Relaxed structures from a DFT study of NO adsorbed on Ru(0001) precovered with 1.3 dmbd per nm²

They can include metastable forms and reference structures, such as a clean host or a free molecule. Learned potentials proposed many of the starting structures, and made any amorphous part.

A slab (C12H20NORu100), relaxed in rev-vdW-DF2 with the first 50 atoms held:
134
Lattice="13.5531 0 0 -6.7765 11.7373 0 0 0 25" pbc="T T F"
Ru 0 1.565 6
Ru 2.711 1.565 6
Ru 5.421 1.565 6
Ru 8.132 1.565 6
Ru 10.842 1.565 6
Ru -1.355 3.912 6
Ru 1.355 3.912 6
Ru 4.066 3.912 6
Ru 6.777 3.912 6
Ru 9.487 3.912 6
Ru -2.711 6.26 6
Ru 0 6.26 6
Ru 2.711 6.26 6
Ru 5.421 6.26 6
Ru 8.132 6.26 6
Ru -4.066 8.607 6
Ru -1.355 8.607 6
Ru 1.355 8.607 6
Ru 4.066 8.607 6
Ru 6.776 8.607 6
Ru -5.421 10.955 6
Ru -2.711 10.955 6
Ru 0 10.955 6
Ru 2.711 10.955 6
Ru 5.421 10.955 6
Ru 1.355 0.782 8.138
Ru 4.066 0.782 8.138
Ru 6.777 0.782 8.138
Ru 9.487 0.782 8.138
Ru 12.198 0.782 8.138
Ru 0 3.13 8.138
Ru 2.711 3.13 8.138
Ru 5.421 3.13 8.138
Ru 8.132 3.13 8.138
Ru 10.843 3.13 8.138
Ru -1.355 5.477 8.138
Ru 1.355 5.477 8.138
Ru 4.066 5.477 8.138
Ru 6.777 5.477 8.138
Ru 9.487 5.477 8.138
Ru -2.711 7.825 8.138
Ru 0 7.825 8.138
Ru 2.711 7.825 8.138
Ru 5.421 7.825 8.138
Ru 8.132 7.825 8.138
Ru -4.066 10.172 8.138
Ru -1.355 10.172 8.138
Ru 1.355 10.172 8.138
Ru 4.066 10.172 8.138
Ru 6.777 10.172 8.138
Ru -0.001 10.95 10.234
Ru -0.003 1.568 10.266
Ru 2.705 1.569 10.252
Ru 5.43 1.556 10.274
Ru 8.13 1.573 10.274
Ru 10.847 1.575 10.287
Ru -1.359 3.91 10.278
Ru 1.352 3.913 10.281
Ru 4.058 3.917 10.271
Ru 6.796 3.914 10.293
Ru 9.488 3.913 10.272
Ru -2.718 6.259 10.274
Ru 0.011 6.262 10.27
Ru 2.713 6.264 10.267
Ru 5.42 6.266 10.257
Ru 8.133 6.262 10.284
Ru -4.066 8.608 10.267
Ru -1.358 8.596 10.271
Ru 1.358 8.609 10.281
Ru 4.077 8.598 10.277
Ru 6.771 8.607 10.265
Ru 2.709 10.946 10.279
Ru -5.413 10.971 10.273
Ru -2.709 10.961 10.292
Ru 5.415 10.962 10.265
Ru 9.519 0.743 12.328
Ru 1.338 0.817 12.33
Ru 12.2 0.793 12.339
Ru -0.013 3.122 12.34
Ru 2.692 3.155 12.339
Ru 5.417 3.162 12.345
Ru -1.309 5.506 12.331
Ru 1.36 5.476 12.339
Ru 4.034 5.494 12.317
Ru 6.732 5.477 12.328
Ru -2.677 7.79 12.329
Ru 0.002 7.784 12.333
Ru 2.691 7.827 12.329
Ru -1.364 10.138 12.35
Ru -4.066 10.193 12.346
Ru 4.046 10.194 12.322
Ru 6.794 10.227 12.337
Ru 6.806 0.767 12.435
Ru 8.108 3.108 12.406
Ru 10.892 3.107 12.426
Ru 9.51 5.518 12.408
Ru 5.397 7.826 12.436
Ru 8.144 7.848 12.411
Ru 1.389 10.171 12.353
Ru 4.074 0.802 12.452
N 9.489 3.912 13.653
C 4.314 2.235 14.147
C 7.987 9.341 14.107
C -0.184 11.029 14.093
H -1.043 10.256 14.226
H 5.172 3.001 14.251
H 7.093 10.029 14.299
C 6.206 0.636 14.508
C 4.72 0.889 14.521
H -4.67 9.851 14.525
H 3.419 2.656 14.642
H 7.039 5.224 14.562
C 6.486 7.372 14.617
C 7.831 7.956 14.556
C 5.283 8.144 14.608
H 0.722 10.595 14.569
H 5.324 9.211 14.843
O 9.433 3.933 14.895
H 4.392 7.648 15.002
H 5.352 5.587 15.086
C 6.388 5.948 15.113
H -3.666 7.839 15.2
H 8.117 1.125 15.415
H 9.02 6.303 15.369
H 2.83 0.368 15.45
C 7.049 1.356 15.539
H 6.945 2.449 15.468
C 8.912 7.393 15.451
H -2.723 10.808 15.521
C 3.904 0.16 15.569
H 6.752 5.89 16.156
H 8.687 7.632 16.509
H 4.207 0.492 16.581
H 6.742 1.052 16.558

A slab (C12H20NORu100), relaxed in rev-vdW-DF2 with the first 50 atoms held:
134
Lattice="13.5531 0 0 -6.7765 11.7373 0 0 0 25" pbc="T T F"
Ru 0 1.565 6
Ru 2.711 1.565 6
Ru 5.421 1.565 6
Ru 8.132 1.565 6
Ru 10.842 1.565 6
Ru -1.355 3.912 6
Ru 1.355 3.912 6
Ru 4.066 3.912 6
Ru 6.777 3.912 6
Ru 9.487 3.912 6
Ru -2.711 6.26 6
Ru 0 6.26 6
Ru 2.711 6.26 6
Ru 5.421 6.26 6
Ru 8.132 6.26 6
Ru -4.066 8.607 6
Ru -1.355 8.607 6
Ru 1.355 8.607 6
Ru 4.066 8.607 6
Ru 6.776 8.607 6
Ru -5.421 10.955 6
Ru -2.711 10.955 6
Ru 0 10.955 6
Ru 2.711 10.955 6
Ru 5.421 10.955 6
Ru 1.355 0.782 8.138
Ru 4.066 0.782 8.138
Ru 6.777 0.782 8.138
Ru 9.487 0.782 8.138
Ru 12.198 0.782 8.138
Ru 0 3.13 8.138
Ru 2.711 3.13 8.138
Ru 5.421 3.13 8.138
Ru 8.132 3.13 8.138
Ru 10.843 3.13 8.138
Ru -1.355 5.477 8.138
Ru 1.355 5.477 8.138
Ru 4.066 5.477 8.138
Ru 6.777 5.477 8.138
Ru 9.487 5.477 8.138
Ru -2.711 7.825 8.138
Ru 0 7.825 8.138
Ru 2.711 7.825 8.138
Ru 5.421 7.825 8.138
Ru 8.132 7.825 8.138
Ru -4.066 10.172 8.138
Ru -1.355 10.172 8.138
Ru 1.355 10.172 8.138
Ru 4.066 10.172 8.138
Ru 6.777 10.172 8.138
Ru 0 1.568 10.263
Ru 2.721 1.559 10.273
Ru 5.424 1.562 10.267
Ru 8.136 1.57 10.276
Ru 10.848 1.574 10.273
Ru -1.358 3.909 10.277
Ru 1.354 3.917 10.265
Ru 4.07 3.914 10.262
Ru 6.785 3.906 10.299
Ru 9.492 3.91 10.265
Ru -2.723 6.256 10.287
Ru 0.004 6.261 10.262
Ru 2.7 6.256 10.274
Ru 5.417 6.262 10.274
Ru 8.132 6.258 10.278
Ru -4.065 8.609 10.27
Ru -1.349 8.611 10.275
Ru 1.353 8.604 10.271
Ru 4.075 8.599 10.286
Ru 6.772 8.608 10.265
Ru 2.71 10.946 10.274
Ru -5.419 10.961 10.282
Ru -2.707 10.952 10.28
Ru 0.001 10.954 10.27
Ru 5.414 10.961 10.268
Ru 9.495 0.729 12.333
Ru 1.375 0.795 12.348
Ru 4.106 0.753 12.334
Ru 6.781 0.792 12.339
Ru 12.154 0.777 12.331
Ru 2.759 3.1 12.342
Ru 5.425 3.112 12.332
Ru -1.349 5.526 12.329
Ru 4.063 5.459 12.312
Ru 6.731 5.457 12.34
Ru -2.681 7.813 12.328
Ru 2.695 7.847 12.324
Ru -0.008 7.856 12.328
Ru -1.338 10.163 12.341
Ru 1.357 10.176 12.336
Ru 4.045 10.195 12.327
Ru 6.782 10.217 12.342
Ru 0.006 3.111 12.409
Ru 8.093 3.089 12.418
Ru 10.87 3.092 12.408
Ru 1.37 5.501 12.438
Ru 9.498 5.521 12.398
Ru 5.394 7.828 12.42
Ru 8.145 7.837 12.41
Ru -4.046 10.201 12.354
N 9.491 3.913 13.645
C 1.385 2.486 14.101
C 7.992 9.341 14.109
H 2.424 2.919 14.304
H 7.091 10.018 14.306
H 1.382 1.451 14.518
H 7.061 5.191 14.493
H -4.668 9.861 14.526
C 0.258 3.31 14.551
C 0.418 4.768 14.615
H -1.72 5.358 14.565
C 1.686 5.43 14.613
C 6.518 7.349 14.611
C 7.852 7.952 14.554
C 5.302 8.1 14.598
H 5.325 9.166 14.843
O 9.494 3.96 14.893
H 2.589 4.86 14.853
H 1.692 6.446 15.017
H 4.421 7.589 14.996
C -0.769 5.558 15.117
H 5.403 5.553 15.096
C 6.437 5.917 15.081
H -0.573 6.637 15.097
H -0.866 1.583 15.192
H -3.643 7.861 15.194
H 9.065 6.306 15.346
C -0.772 2.652 15.442
H -1.772 3.098 15.353
C 8.944 7.394 15.441
H 6.854 5.828 16.101
H -0.999 5.263 16.158
H -0.458 2.731 16.501
H 8.716 7.618 16.502

A slab (C12H20NORu100), relaxed in rev-vdW-DF2 with the first 50 atoms held:
134
Lattice="13.5531 0 0 -6.7765 11.7373 0 0 0 25" pbc="T T F"
Ru 0 1.565 6
Ru 2.711 1.565 6
Ru 5.421 1.565 6
Ru 8.132 1.565 6
Ru 10.842 1.565 6
Ru -1.355 3.912 6
Ru 1.355 3.912 6
Ru 4.066 3.912 6
Ru 6.777 3.912 6
Ru 9.487 3.912 6
Ru -2.711 6.26 6
Ru 0 6.26 6
Ru 2.711 6.26 6
Ru 5.421 6.26 6
Ru 8.132 6.26 6
Ru -4.066 8.607 6
Ru -1.355 8.607 6
Ru 1.355 8.607 6
Ru 4.066 8.607 6
Ru 6.776 8.607 6
Ru -5.421 10.955 6
Ru -2.711 10.955 6
Ru 0 10.955 6
Ru 2.711 10.955 6
Ru 5.421 10.955 6
Ru 1.355 0.782 8.138
Ru 4.066 0.782 8.138
Ru 6.777 0.782 8.138
Ru 9.487 0.782 8.138
Ru 12.198 0.782 8.138
Ru 0 3.13 8.138
Ru 2.711 3.13 8.138
Ru 5.421 3.13 8.138
Ru 8.132 3.13 8.138
Ru 10.843 3.13 8.138
Ru -1.355 5.477 8.138
Ru 1.355 5.477 8.138
Ru 4.066 5.477 8.138
Ru 6.777 5.477 8.138
Ru 9.487 5.477 8.138
Ru -2.711 7.825 8.138
Ru 0 7.825 8.138
Ru 2.711 7.825 8.138
Ru 5.421 7.825 8.138
Ru 8.132 7.825 8.138
Ru -4.066 10.172 8.138
Ru -1.355 10.172 8.138
Ru 1.355 10.172 8.138
Ru 4.066 10.172 8.138
Ru 6.777 10.172 8.138
Ru 2.699 1.564 10.248
Ru -0.001 10.952 10.236
Ru -0.001 1.57 10.257
Ru 5.432 1.555 10.277
Ru 8.126 1.566 10.27
Ru 10.854 1.568 10.284
Ru -1.35 3.907 10.278
Ru 1.344 3.908 10.297
Ru 4.066 3.923 10.268
Ru 6.788 3.914 10.282
Ru 9.483 3.917 10.28
Ru -2.716 6.269 10.27
Ru 0.006 6.259 10.269
Ru 2.711 6.267 10.266
Ru 5.428 6.264 10.258
Ru 8.127 6.267 10.273
Ru -4.063 8.605 10.27
Ru -1.359 8.594 10.275
Ru 1.358 8.61 10.284
Ru 4.075 8.596 10.276
Ru 6.77 8.598 10.266
Ru -5.414 10.978 10.276
Ru -2.71 10.96 10.287
Ru 2.709 10.953 10.28
Ru 5.417 10.97 10.28
Ru 9.531 0.797 12.335
Ru 8.167 3.135 12.333
Ru 2.738 3.177 12.325
Ru 5.408 3.165 12.341
Ru 10.791 3.161 12.337
Ru 6.784 5.447 12.334
Ru -1.351 5.476 12.336
Ru 1.358 5.475 12.34
Ru 4.024 5.499 12.314
Ru 9.512 5.46 12.331
Ru -2.672 7.801 12.332
Ru 0.002 7.782 12.333
Ru 2.692 7.828 12.332
Ru -1.364 10.137 12.349
Ru -4.067 10.199 12.344
Ru 4.044 10.196 12.323
Ru 6.796 10.174 12.324
Ru 1.398 0.775 12.403
Ru 6.803 0.767 12.433
Ru 12.153 0.761 12.424
Ru -0.01 3.185 12.426
Ru 5.394 7.83 12.435
Ru 8.135 7.851 12.413
Ru 1.389 10.17 12.353
Ru 4.074 0.802 12.456
N 0.016 1.56 13.65
C 7.984 9.302 14.136
C -0.17 11.041 14.088
C 4.313 2.236 14.15
H -1.027 10.266 14.224
H 5.169 3.006 14.251
H 7.1 9.996 14.317
C 6.215 0.647 14.505
C 4.727 0.892 14.525
H 3.416 2.651 14.648
H 6.948 5.202 14.569
C 6.441 7.359 14.613
C 7.8 7.912 14.555
C 5.257 8.16 14.603
H -4.671 9.798 14.56
H 0.74 10.609 14.559
H 5.321 9.227 14.837
O 0.086 1.496 14.887
H 4.354 7.687 14.996
H 5.265 5.599 15.071
C 6.308 5.941 15.115
H -3.697 7.739 15.192
H 8.975 6.206 15.257
H 8.126 1.135 15.406
C 8.876 7.29 15.417
H 2.838 0.37 15.46
C 7.06 1.37 15.533
H 6.951 2.463 15.453
H -2.717 10.805 15.508
C 3.912 0.157 15.569
H 6.651 5.882 16.165
H 8.657 7.46 16.489
H 4.223 0.478 16.581
H 6.755 1.074 16.554
